DFT results

Crystal & Case & Theory & Remark & EB(N 1s) (adsorbate-free surface E_vac = 0, calibrated to one experimental line) [eV] \\
\hline
amorphous Al2O3 with 7.2 F per nm² & N atom (bonded to 2 C and Si, and to Al of the surface; N-C 1.49 Å, N-Si 1.79 Å, N-surface Al 2.22 Å) of intact adsorbed SiMe2(NMe2)2, coverage 0.90 per nm² & r2SCAN ΔSCF on r2SCAN+rVV10 geometries & its lab check passed, but had no case like this; one small patch, and a learned potential made the glass; the surface is metastable, as it has a lower form & 406.28 \\